Simulation summary

tetragonal ZrCuSiAs (#129) (crystal structure from r2SCAN) was studied in DFT-r2SCAN, where its resistivity–mean free path product for transport along a, constant-λ approximation equals 24.9 ×10⁻¹⁶ Ω m², its ρ₀λ product along c (constant mean free path approximation) equals 63.6 ×10⁻¹⁶ Ω m² and its resistivity times electron mean free path (same λ for all states, from the directional mean of the conductivity) equals 31.2 ×10⁻¹⁶ Ω m².
Within ωB97M-V//ωB97X-D3(BJ), gaseous RhF2⁺ (triplet, cation of: rhodium difluoride) is found to have a ΔE_el(triplet → quintet) of 0.59 eV.
Within rev-vdW-DF2, the In_Ni substitutional defect 4.4 Å beneath the Ni-terminated (100) surface of δ-Ni2Si (lattice constants ordered b < a < c) is found to have a Δz of In from the topmost clean-surface atoms (positive outward) of -4.23 angstrom, a deviation of the indium atom from the regular lattice position of 0.17 angstrom, a d_min(In–Ni) of 2.57 angstrom, a d_min(In–Si) of 2.61 angstrom, a net charge on indium (Bader partitioning) of 0.52 e and a maximum host-atom displacement of 0.51 angstrom.
wz-GaN with a cation-site Sc concentration of 33.3% ((0001) film, -3% biaxial strain, one Ga32Sc16N48 SQS) was studied in r2SCAN+rVV10, where its average Bader charge of Ga equals 1.65 e, its average Bader charge of Sc equals 1.87 e and its average Bader charge of N equals -1.72 e.
gaseous Ti(O)H2⁺ (doublet, rearranged, cation of: dihydridooxotitanium) was studied in ωB97X-D3(BJ), where its Ti–O distance equals 1.709 angstrom and its distance between the closest pair of titanium and hydrogen atoms equals 1.668 angstrom.
an N-Si2 dangling bond near the polar GaN/Si3N4 interfaces (5.5 Å into the amorphous Si3N4 from interface 1, the Ga face, (0001), of GaN against Si3N4, total charge 0, reaction: N• + H2 → N-H + H) was studied in DFT-r2SCAN (remark: one path at one site in one model; the released atom ends up bonded, not free; not checked against measurements), where its energy at the top of the minimum-energy path relative to the unreacted neutral dangling bond and isolated H2 equals 1.13 eV, its ΔE_FS vs. DB⁰ + H2(g) equals 0.06 eV and its reaction energy referenced to isolated reactants, with the products fully separated equals 0.03 eV.
Within B3LYP-D4/C-PCM, the first transition state in the aqueous cleavage of the Si-N bond of Si(NHSiH3)3-NH2 (a cluster model of silicon nitride) by HO2⁻ (keeping its O-O bond) (3 further explicit waters, etchant at 1 mol/L, associative path; at this point: Si-O forms) is found to have a Si–N distance to the leaving group of 1.753 angstrom, an unsigned wavenumber of the imaginary mode of 124 1/cm, an interatomic distance r(Si-O) for the developing bond of 2.513 angstrom and a bond angle between the attacking and departing groups of 78 °.
Within RPBE//rev-vdW-DF2, Mo(CH2CHCHCH2)2* + O* → Mo(CH2CHCHCH2)* + CH2CHCH(CH2)O* on Mo(110) (remark: this method puts whole depositions too far uphill) is found to have a reaction energy for separately adsorbed reactants and products of 1.76 eV.
Within r2SCAN+rVV10, AsMe3 adsorbed on α-cristobalite SiO2(101) with 4.9 single silanols per nm² (molecular adsorption, coverage 0.61 nm⁻²) (remark: this method missed its lab check) is found to have an energy of adsorption, negative when adsorption is favorable of -0.57 eV.
Within detailed balance with unit sticking on r2SCAN+rVV10//rev-vdW-DF2, c-CH(CH2CH3)CH2CH2CH2CH2/Ru(0001) (remark: the same calculation in rev-vdW-DF2 missed its lab check on binding energies) is found to have a base-10 logarithm of the desorption rate constant in s⁻¹ at 200 °C of 5.4, a base-10 logarithm of the desorption rate constant in s⁻¹ at 300 °C of 7.4 and a base-10 logarithm of the desorption rate constant in s⁻¹ at 400 °C of 8.7.
Within LAK on r2SCAN geometries, an O atom (neighbours Ga at 1.84 Å (which has 3 O), Ga at 1.88 Å (4 O), In at 2.48 Å (6 O); 3.01 Å from the defect) at an O vacancy (charge +1; the missing O was bonded to 1 In and 2 Ga; nearest metals Ga at 1.8 Å, In at 2.3 Å, Ga at 2.6 Å, Ga at 3.4 Å and Ga at 3.8 Å) in amorphous phase of In-Ga-Zn-O with 2:3:1 cation stoichiometry (remark: not checked against measurements; a learned potential made the glass; this form is never the stable one in HSE06) is found to have a Fermi contact coupling A_iso of ¹⁷O of -48.2 MHz, a smallest-magnitude ¹⁷O A-tensor principal component of -35.4 MHz, an oxygen-17 principal hyperfine parameter A of intermediate magnitude of -35.6 MHz and a largest-magnitude principal value of the ¹⁷O hyperfine tensor of -73.6 MHz.
Within PBE0-D3(BJ), the gas-phase reaction SbCl3(C2H4) → SbCl3 + C2H4 (remark: a ligand is only loosely held) is found to have a shortest Sb-C distance to the leaving ligand in the reactant of 3.381 angstrom, an upper end of the range of Sb–C distances to the leaving ligand in the optimized reactant structure of 3.434 angstrom, a Σ(Wiberg-Mayer bond orders) to the leaving ligand of 0.06, a total Bader charge of the departing ligand in the reactant complex of 0.03 e and an electronic bond dissociation energy without fragment relaxation of 23 kJ/mol.
the gas-phase dissociative electron attachment e⁻ + SiHMeCl2 → SiMeCl2 + H⁻ was studied in ωB97M-V//ωB97X-D3(BJ) (remark: not checked against measurements), where its reaction threshold energy from thermochemistry at 0 K equals 3.19 eV.
a near-interface Ge dangling bond with three Ge back-bonds at GeO2/Ge(001) (1.5 Å deep in Ge, measured from interface 2) was studied in TASK (remark: one site in one model; shallow levels aren't counted), where its stable defect charge state q from VBM to CBM of Ge equals -1 e.
Within DFT-r2SCAN, an O atom (bonded to 1 Ga and 3 Zn; to 1 Ga and 2 Zn without the defect; 2.95 Å from the defect) at interstitial H (charge -1; as H on metal; nearest metals Zn at 1.5 Å, Ga at 2.1 Å, In at 3.3 Å, Zn at 3.4 Å and Ga at 3.5 Å) in amorphous phase of In-Ga-Zn-O with 1:2:1 cation stoichiometry (remark: not checked against measurements; a learned potential made the glass; usually not the lowest form at this charge; includes a lasting rearrangement of the glass; without the cell's charged background, about 0.2 eV higher per unit of positive charge; with the core hole its sign may differ) is found to have an initial-state O 1s core-level binding energy shift relative to the O average in the defect-free film of -0.08 eV and a defect-induced initial-state shift in the O 1s binding energy of the same atom of 0.17 eV.
Within ωB97X-D3(BJ), the product adduct in the gas-phase ligand-exchange reaction of Zn(CH3)2 with BH3 to give ZnH(CH3) and BH2CH3 (2S+1 = 1) is found to have an entropy change from the isolated reactants at 298 K and 1 bar of -130.0 J/(mol K), a r(Zn–B) for the extra bond linking the two reactants of 2.15 angstrom, a MBO(Zn–B) for the additional bond between reactants 1 and 2 of 0.26, a r(Zn–H) for the extra bond linking the two reactants of 1.76 angstrom, a MBO(Zn–H) for the additional bond between reactants 1 and 2 of 0.40 and a sum of Hirshfeld charges on the atoms of the first reactant of 0.24 e.
Within rev-vdW-DF2, the reaction MoO(NH3)Cl* → MoO(HCl)(NH2)* on Mo/N-terminated β-Mo2N(001) (remark: this method puts whole depositions too far uphill) is found to have a reaction energy for separately adsorbed reactants and products of 2.12 eV.
Within DFT-r2SCAN, an O atom (bonded to 1 In and 2 Ga; 2.98 Å from the defect) at an O vacancy (charge +2; the missing O was bonded to 1 In and 3 Ga; nearest metals In at 2.0 Å, Ga at 2.3 Å, Ga at 2.5 Å, Ga at 2.6 Å and Ga at 2.9 Å) in amorphous In-Ga oxide (In:Ga = 1:1) (remark: not checked against measurements; a learned potential made the glass; without the cell's charged background, about 0.2 eV higher per unit of positive charge; with the core hole its sign may differ) is found to have an initial-state O 1s core-level binding energy shift relative to the O average in the defect-free film of 0.66 eV and a defect-induced initial-state shift in the O 1s binding energy of the same atom of 0.35 eV.
Within r2SCAN+rVV10 with HSE06 band edges, a Sb_{Ge} center in orthorhombic GeSe (best-case growth conditions for incorporation, μ_Sb = -0.05 eV and μ_Ge = 0 eV with the elemental standard states as zero) (remark: not checked against measurements) is found to have a formation energy in the +1 charge state with the Fermi level at the valence band maximum of -0.21 eV, a formation energy in the -1 charge state with the Fermi level at the valence band maximum of 1.99 eV and an E_form (E_F at midgap) of 0.46 eV.
Within TASK, H_i near the interfaces of HfO2 with a SiO2 interlayer on Si(001) (6.5 Å into the Si from interface 1, the upper (001) face of Si against SiO2, bonded to 2 Si at charge +1, bonded to 1 Si at charge -1) (remark: one site in one model; its depth differs with its charge; the same calculation in HSE06 missed its lab check) is found to have a (+1/-1) charge transition level above the Si VBM of 0.66 eV.
the conversion of surface-bound Al(CH3)2 and WBr5 into surface-bound Al(CH3)2Br and WBr4 on W(110) was studied in harmonic transition-state theory on rev-vdW-DF2 (remark: this method missed its lab check on barriers; close to its periodic image, so may depend on the cell's size; only an estimate, as no saddle converged; a reactant or product has no intact minimum), where its log10 k_fwd (s⁻¹ per site, unit coverages) at 200 °C equals 13.0, its log10 k_fwd (s⁻¹ per site, unit coverages) at 300 °C equals 13.1 and its log10 k_fwd (s⁻¹ per site, unit coverages) at 400 °C equals 13.1.
Within scalar-relativistic ωB97M-V, a free pair of neutral nitrogen and iron atoms (head-on approach along the lowest potential curve found, at the stated c.m. energy) (remark: not checked against measurements) is found to have an apsis of the collision at 1000 eV of 0.3562 angstrom and an apsis of the collision at 3000 eV of 0.2212 angstrom.
gaseous SnCl3(OEt)⁻ (doublet, anion of: trichloro(ethoxo)tin) was studied in ωB97X-D3(BJ), where its smallest tin–chlorine internuclear separation (central atom to ligand) equals 2.415 angstrom, its center-to-ligand d_max(Sn–Cl) equals 2.512 angstrom, its Sn–O distance equals 1.981 angstrom, its smallest chlorine–tin–chlorine angle equals 103 °, its widest Cl–Sn–Cl angle equals 147 ° and its smallest angle between Sn–Cl and Sn–O bonds at the same Sn atom equals 94 °.
Within r2SCAN with HSE06 band edges, a Ga_{Ba} center in rhombohedral BaTiO3 (best-case growth conditions for incorporation, μ_Ga = 0 eV and μ_Ba = -3.36 eV with the elemental standard states as zero) (remark: not checked against measurements) is found to have a formation energy in the +1 charge state with the Fermi level at the valence band maximum of -0.64 eV, a formation energy in the 0 charge state with the Fermi level at the valence band maximum of 2.36 eV, a formation energy in the -1 charge state with the Fermi level at the valence band maximum of 5.06 eV and an E_form (E_F at midgap) of 1.34 eV.
Within DD-r2SCAN, a Nb_{Mg} center in cubic MgO (#225) (most favourable atomic arrangement for each defect charge) (remark: the supercell may bias an open shell's anisotropy; not checked against measurements) is found to have a biaxial strain coefficient of the defect formation energy ((001) plane, tensile positive), lowest value over all orientations, charge state +2, Fermi energy at the valence-band edge of -151 meV/%, an upper bound over defect orientations of the formation energy change per unit tensile biaxial strain in the (001) plane, charge +2, Fermi level at VBM of -117 meV/%, a lowest slope of formation energy vs. tensile strain among defect orientations, uniaxial stress along [110], charge +2, Fermi level at the valence band maximum of -71 meV/% and a max. dE_f/dε over orientations (uniaxial stress ∥ [110], tensile ε > 0, q = +2, E_F = E_VBM) of -55 meV/%.
interstitial H in amorphous InGaZnO4 of low density (4.75 g/cm³) (168-atom sample no. 6) was studied in HSE06 + transition-state theory with r2SCAN prefactors (remark: a learned potential made the glass; the activation energy is too high, to judge by measurements), where its log D (base 10, D in cm²/s) at 100 °C with E_F pinned at the CBM and trapping in the -1 charge state equals -20.8, its log D (base 10, D in cm²/s) at 200 °C with E_F pinned at the CBM and trapping in the -1 charge state equals -16.8, its log D (base 10, D in cm²/s) at 300 °C with E_F pinned at the CBM and trapping in the -1 charge state equals -14.2 and its log D (base 10, D in cm²/s) at 400 °C with E_F pinned at the CBM and trapping in the -1 charge state equals -12.3.
Within ωB97M-V/SMD//B3LYP-D4, the third transition state for Si–N bond breaking in silicon nitride wet etching by aqueous H2F3⁻ (cluster model SiF3-NHSiH3) (3 further explicit waters, etchant at 1 mol/L, associative path; at this point: Si-O forms) is found to have a Wiberg index of the scissile Si–N bond to the leaving group of 0.49, a net atomic charge of the silicon centre from intrinsic atomic orbitals of 2.04 e, a partial charge on the leaving nitrogen from intrinsic atomic orbital analysis of -0.97 e and a Si-O Wiberg bond order (forming bond) of 0.04.
a Pca2_1 Hf0.5Zr0.5O2 (001) slab in vacuum (8 cation layers) (c-axis polarization, alternating hafnium and zirconium planes, uptake of 2 H2O per face, negative face gaining 1 H⁺ from the positive face, both per 26 Å² cell) was studied in HSE06 on r2SCAN+rVV10 geometries (remark: not checked against measurements; sensitive to the arrangement of H; the k-mesh can miss a band edge), where its ionization energy at the positive polar face equals 6.75 eV, its ionization potential of the negatively polarized surface equals 5.86 eV, its electron affinity (positive polarization face) equals 1.56 eV, its depth of the conduction band minimum below the vacuum level of the negative polar face equals 0.68 eV and its calculated band gap (counting any surface states) equals 5.18 eV.
A nearest-neighbor V_{O}–Ti_{Hf} pair in monoclinic HfO2 (#14) (charge +1, spin 1/2, on the O site with 3 Hf at a mean 2.08 Å, about C1 symmetry, nucleus: Hf with 7 O at 2.06 to 2.27 Å, 3.32 Å from the atom with the most spin) was studied in DFT-HSE06 (remark: hardly checked against measurements for such a metal; the isotropic part lacks core polarization), where its hafnium-177 hyperfine interaction tensor eigenvalue closest to zero equals 10.1 MHz, its principal component of A(¹⁷⁷Hf) with the second-largest magnitude equals 10.7 MHz and its principal component of A(¹⁷⁷Hf) with the largest absolute value equals 11.6 MHz.
Within harmonic transition-state theory on optB88-vdW//rev-vdW-DF2, Si3H8(ads) → SiH3SiH2(ads) + SiH3(ads) on hexagonal MoSi2(10-11) (Si termination) (remark: the same calculation in rev-vdW-DF2 missed its lab check on barriers; a lower path, on which other bonds change too, may exist; further bonds break past the saddle) is found to have a log10 of the rate constant of the forward reaction in s⁻¹ at 200 °C of -0.7, a log10 of the rate constant of the forward reaction in s⁻¹ at 300 °C of 1.4, a log10 of the rate constant of the forward reaction in s⁻¹ at 400 °C of 2.9 and a log10 of the reactive uptake coefficient per gas-surface collision at T = 300 °C of -9.7.
Within DFT-HSE06, Mg substituting for Ga near the a-Al2O3/a-InGaZnO4 interface (a-InGaZnO4 side of interface 1, d = 2.3 Å) (remark: one site in one model; includes a wider rearrangement of the stack; this method missed its lab check) is found to have an ε(+1/-1) − E_VBM, a-InGaZnO4 of 1.61 eV.
Within a collision-limit estimate on ωB97M-V//PBE0-D3(BJ), the gas-phase reaction W(CF3)Cl5 → WCl5 + CF3 (remark: not checked against measurements; spin-orbit coupling is treated only roughly) is found to have a common logarithm of an upper bound on the high-pressure-limit rate constant in s⁻¹ at 200 °C of 10.9 and a common logarithm of an upper bound on the high-pressure-limit rate constant in s⁻¹ at 300 °C of 12.3.